formula  space group  method  result
AgAsO2  C2  HSE06 hybrid DFT  valence band complexity factor Nv*K* from HSE06 2.0; HSE06 hole effective mass along the lightest direction 1.13 m₀; mh* in the heaviest direction (HSE06) 6.59 m₀; smallest HSE06 direct gap between the top two valence bands near the band edge 0.64 eV; assured hole Fermi surface complexity factor (HSE06) 2.0; assured hole density-of-states effective mass (HSE06) 2.72 m₀
GaLiSe2  Pna21  HSE06 hybrid DFT  valence band complexity factor Nv*K* from HSE06 0.9; HSE06 hole effective mass along the lightest direction 0.48 m₀; mh* in the heaviest direction (HSE06) 1.43 m₀; smallest HSE06 direct gap between the top two valence bands near the band edge 0.09 eV; assured hole Fermi surface complexity factor (HSE06) 0.9; assured hole density-of-states effective mass (HSE06) 0.78 m₀
K2CdSnO4  C2  HSE06 hybrid DFT  valence band complexity factor Nv*K* from HSE06 1.1; HSE06 hole effective mass along the lightest direction 1.87 m₀; mh* in the heaviest direction (HSE06) 7.25 m₀; smallest HSE06 direct gap between the top two valence bands near the band edge 0.30 eV; assured hole Fermi surface complexity factor (HSE06) 1.1; assured hole density-of-states effective mass (HSE06) 2.53 m₀
BiSbSe3  Pnma  HSE06 hybrid DFT  valence band complexity factor Nv*K* from HSE06 3.2; HSE06 hole effective mass along the lightest direction 0.89 m₀; mh* in the heaviest direction (HSE06) 1.90 m₀; smallest HSE06 direct gap between the top two valence bands near the band edge 0.00 eV; assured hole Fermi surface complexity factor (HSE06) 3.2; assured hole density-of-states effective mass (HSE06) 2.79 m₀
In5AgSe4S4  P-42m  HSE06 hybrid DFT  valence band complexity factor Nv*K* from HSE06 6.3; HSE06 hole effective mass along the lightest direction 0.76 m₀; smallest HSE06 direct gap between the top two valence bands near the band edge 0.01 eV; assured hole Fermi surface complexity factor (HSE06) 5.4; assured hole density-of-states effective mass (HSE06) 3.40 m₀
Rb2P3  Fmmm  HSE06 hybrid DFT  valence band complexity factor Nv*K* from HSE06 1.1; HSE06 hole effective mass along the lightest direction 0.49 m₀; mh* in the heaviest direction (HSE06) 1.40 m₀; smallest HSE06 direct gap between the top two valence bands near the band edge 0.77 eV; assured hole Fermi surface complexity factor (HSE06) 1.1; assured hole density-of-states effective mass (HSE06) 0.83 m₀
Cd4Te3S  P3m1  HSE06 hybrid DFT  valence band complexity factor Nv*K* from HSE06 1.8; HSE06 hole effective mass along the lightest direction 0.24 m₀; mh* in the heaviest direction (HSE06) 11.09 m₀; smallest HSE06 direct gap between the top two valence bands near the band edge 0.23 eV; assured hole Fermi surface complexity factor (HSE06) 1.8; assured hole density-of-states effective mass (HSE06) 0.53 m₀
TiSn4O10  P-1  HSE06 hybrid DFT  valence band complexity factor Nv*K* from HSE06 0.9; HSE06 hole effective mass along the lightest direction 1.50 m₀; mh* in the heaviest direction (HSE06) 2.19 m₀; smallest HSE06 direct gap between the top two valence bands near the band edge 0.06 eV; assured hole Fermi surface complexity factor (HSE06) 0.9; assured hole density-of-states effective mass (HSE06) 1.60 m₀